Ag2Zn2F7 in Fd-3m by DFT (r2SCAN) (remark: has imaginary modes) → wavenumber of the most imaginary phonon mode -53 1/cm
Co3GeSi2 in P6/mmm by DFT (r2SCAN) (remark: has imaginary modes) → wavenumber of the most imaginary phonon mode -122 1/cm, phonon cut-off frequency ν_max 489 1/cm
SrLa2Cr2O7 in I4/mmm by r2SCAN+U (remark: has imaginary modes) → wavenumber of the most imaginary phonon mode -36 1/cm, phonon cut-off frequency ν_max 780 1/cm, frequency of the uppermost LO branch as q → 0 752 1/cm
YAgMgF6 in P4_2nm by DFT (r2SCAN) (remark: has imaginary modes) → wavenumber of the most imaginary phonon mode -11 1/cm, phonon cut-off frequency ν_max 545 1/cm, frequency of the uppermost LO branch as q → 0 545 1/cm
Ba2LaBiO6 in Pn-3 by DFT (r2SCAN) (remark: has imaginary modes) → wavenumber of the most imaginary phonon mode -71 1/cm, phonon cut-off frequency ν_max 660 1/cm
Ba3CaTiWO9 in P6_3mc by DFT (r2SCAN) (remark: has imaginary modes) → wavenumber of the most imaginary phonon mode -75 1/cm, phonon cut-off frequency ν_max 856 1/cm, frequency of the uppermost LO branch as q → 0 856 1/cm
W2MoSe2S4 in P3m1 by r2SCAN+rVV10 (remark: has imaginary modes) → wavenumber of the most imaginary phonon mode -10 1/cm, phonon cut-off frequency ν_max 435 1/cm
Sr3Ta4O12F2 in R-3m by DFT (r2SCAN) (remark: has imaginary modes) → wavenumber of the most imaginary phonon mode -19 1/cm, phonon cut-off frequency ν_max 891 1/cm
Bi2FeGaO6 in Cm by r2SCAN+U (remark: has imaginary modes) → wavenumber of the most imaginary phonon mode -41 1/cm, phonon cut-off frequency ν_max 708 1/cm, frequency of the uppermost LO branch as q → 0 689 1/cm
Fr2AgF6 in I4/mmm by DFT (r2SCAN) (remark: has imaginary modes) → wavenumber of the most imaginary phonon mode -167 1/cm, phonon cut-off frequency ν_max 625 1/cm, frequency of the uppermost LO branch as q → 0 625 1/cm
La4Ti5Si4O22 in C2/m by r2SCAN+U (remark: has imaginary modes) → wavenumber of the most imaginary phonon mode -38 1/cm, phonon cut-off frequency ν_max 1181 1/cm, frequency of the uppermost LO branch as q → 0 1181 1/cm
Gd(HF)(BF4)2F in P2_1/m by DFT (r2SCAN) (remark: has imaginary modes) → wavenumber of the most imaginary phonon mode -25 1/cm, phonon cut-off frequency ν_max 3342 1/cm, frequency of the uppermost LO branch as q → 0 3342 1/cm
LaAlMoO6 in P312 by DFT (r2SCAN) (remark: has imaginary modes) → wavenumber of the most imaginary phonon mode -40 1/cm, phonon cut-off frequency ν_max 798 1/cm
HfSn(BO3)2 in R-3 by DFT (r2SCAN) (remark: has imaginary modes) → wavenumber of the most imaginary phonon mode -68 1/cm, phonon cut-off frequency ν_max 1364 1/cm, frequency of the uppermost LO branch as q → 0 1364 1/cm
Ag3FeF7 in Cmmm by r2SCAN+U (remark: has imaginary modes) → wavenumber of the most imaginary phonon mode -53 1/cm
La4S7 in I-42m by DFT (r2SCAN) (remark: has imaginary modes) → wavenumber of the most imaginary phonon mode -367 1/cm, phonon cut-off frequency ν_max 287 1/cm
LuNi2O4 in Fd-3m by r2SCAN+U (remark: has imaginary modes) → wavenumber of the most imaginary phonon mode -81 1/cm
La2Mn3Sb3O14 in C2/m by r2SCAN+U (remark: has imaginary modes) → wavenumber of the most imaginary phonon mode -92 1/cm, phonon cut-off frequency ν_max 790 1/cm
U3Sb4 in I-43d by r2SCAN+rVV10 (remark: has imaginary modes) → wavenumber of the most imaginary phonon mode -48 1/cm, phonon cut-off frequency ν_max 152 1/cm
NiCo2O6 in Cmce by r2SCAN+U+rVV10 (remark: has imaginary modes) → wavenumber of the most imaginary phonon mode -28 1/cm, phonon cut-off frequency ν_max 708 1/cm, frequency of the uppermost LO branch as q → 0 708 1/cm
Mn2Rh2O7 in Fd-3m by r2SCAN+U (remark: has imaginary modes) → wavenumber of the most imaginary phonon mode -70 1/cm
Ba5Sb2O10 in Cmc2_1 by DFT (r2SCAN) (remark: has imaginary modes) → wavenumber of the most imaginary phonon mode -68 1/cm, phonon cut-off frequency ν_max 735 1/cm
SrAu2O2 in I41/amd by DFT (r2SCAN) (remark: has imaginary modes) → wavenumber of the most imaginary phonon mode -130 1/cm, phonon cut-off frequency ν_max 602 1/cm, frequency of the uppermost LO branch as q → 0 600 1/cm
Ca3Ti2O7 in Imm2 by DFT (r2SCAN) (remark: has imaginary modes) → wavenumber of the most imaginary phonon mode -151 1/cm, phonon cut-off frequency ν_max 879 1/cm, frequency of the uppermost LO branch as q → 0 825 1/cm
AgFeOSe in P4/nmm by DFT (r2SCAN) (remark: has imaginary modes) → wavenumber of the most imaginary phonon mode -9 1/cm
Ba5Al3F19 in I4/m by DFT (r2SCAN) (remark: has imaginary modes) → wavenumber of the most imaginary phonon mode -45 1/cm, phonon cut-off frequency ν_max 701 1/cm, frequency of the uppermost LO branch as q → 0 701 1/cm
ZnAu2O4 in I4_1/a by DFT (r2SCAN) (remark: has imaginary modes) → wavenumber of the most imaginary phonon mode -15 1/cm, phonon cut-off frequency ν_max 671 1/cm, frequency of the uppermost LO branch as q → 0 671 1/cm
BaCa2ZnSe4 in Cmcm by r2SCAN+rVV10 (remark: has imaginary modes) → wavenumber of the most imaginary phonon mode -28 1/cm, phonon cut-off frequency ν_max 264 1/cm, frequency of the uppermost LO branch as q → 0 264 1/cm
NH4Sn(HPO4)F in Pnma by r2SCAN+rVV10 (remark: has imaginary modes) → wavenumber of the most imaginary phonon mode -121 1/cm, phonon cut-off frequency ν_max 3438 1/cm, frequency of the uppermost LO branch as q → 0 3438 1/cm
Zr2Rh in I4/mcm by DFT (r2SCAN) (remark: has imaginary modes) → wavenumber of the most imaginary phonon mode -15 1/cm, phonon cut-off frequency ν_max 217 1/cm
Ca6Co3ScO12 in C2 by r2SCAN+U (remark: has imaginary modes) → wavenumber of the most imaginary phonon mode -105 1/cm, phonon cut-off frequency ν_max 658 1/cm, frequency of the uppermost LO branch as q → 0 654 1/cm
Cd(BH4)2 (cadmium borohydride) in P4_2nm by DFT (r2SCAN) (remark: has imaginary modes) → wavenumber of the most imaginary phonon mode -163 1/cm, phonon cut-off frequency ν_max 2557 1/cm